First-principles data

r2SCAN+SOC gives NbPtGe(010) surface (space group No. 62) (7.9 Å film) an E_surf of 2.01 J/m2. DFT-r2SCAN predicts that a Te-on-Se substitution (site 1 of 2) in Cd4SSe3 (space group No. 31) (1 in 12) has a lattice parameter a of 8.624 angstrom, a b of 7.469 angstrom, a lattice parameter c of 7.032 angstrom, a mean distance between the dopant and its 4 nearest neighbours of 2.806 angstrom and a ΔV_atom/V_atom of 1.278 %.